Formula	Space group	System	Theory	Remark	Defect formation enthalpy ΔH_f [eV]
Hf2CoCu3Al2	P3m1	neutral Al interstitial, 32-atom cell, from the pure elements	hybrid DFT (HSE06)	doubtful: it includes the strain energy of another functional's geometry	0.35
ScCo4Zn intermetallic	F-43m	Co_Zn^0 defect, vs. pure elements, 24 atoms/cell	PET-OMat-S (machine-learned potential)	-	0.68
tantalum tin platinum selenide (TaSn2Pt2Se10)	P-3m1	F_i^0 defect, vs. pure elements, 45 atoms/cell	DFT (r2SCAN)	doubtful: it includes the strain energy of another functional's geometry	-2.64
Au5Ag4	I4/mmm	neutral Ag vacancy, 27-atom cell, Au-rich	DFT (r2SCAN)	-	0.51
Rb3As2	C2/c	neutral Rb vacancy (14-fold site), 30-atom cell, As-rich	PET-MAD-S 1.6 (machine-learned potential)	-	0.22
Ga2PAs	P21/m	neutral Ga vacancy (next to 1 As, 1 Ga and 2 P), 32-atom cell, from the pure elements	PET-OMat-S (machine-learned potential)	-	2.17
Mg3S2Se	Cc	V_Mg^0 defect (site 3 of 3), vs. pure elements, 48 atoms/cell	DFT (r2SCAN)	-	6.13
Cd8SSe7	P3m1	V_Cd^0 defect (site 8 of 8), vs. pure elements, 48 atoms/cell	SevenNet-0 (machine-learned potential)	-	3.01
BaCaRh2Ge2	P4mm	neutral Rh-on-Ge antisite (site 1 of 2), 24-atom cell, from the pure elements	DFT (r2SCAN)	-	1.90
Zr2InAl intermetallic	P4/mmm	Al_In^0 defect, vs. pure elements, 32 atoms/cell	DFT (r2SCAN)	-	0.08
Ge3Si	R3m	V_Ge^0 defect (site 3 of 6), germanium-rich, 72 atoms/cell	DFT (PBEsol)	doubtful	2.43
Sr2Pd3InSn4 intermetallic	P-4m2	V_Sn^0 defect (site 3 of 3), vs. pure elements, 30 atoms/cell	r²SCAN+D3(BJ)	-	1.31
ScZnGa5 intermetallic	P4/mmm	Ga_i^0 defect, vs. pure elements, 28 atoms/cell	DFT (LDA)	doubtful: it includes the strain energy of another functional's geometry	0.58
CaFeSbO5	C2/c	Xe_i^0 defect, vs. pure elements, 32 atoms/cell	DFT (r2SCAN)	-	5.40
TiPt2S2Se4	P-3m1	Se_S^0 defect, vs. pure elements, 36 atoms/cell	HSE06+D3(BJ)	doubtful: it includes the strain energy of another functional's geometry	0.25
tetragonal GeP	I4mm	H_i^0 defect, phosphorus-rich, 32 atoms/cell	mBEEF	doubtful: it includes the strain energy of another functional's geometry	0.77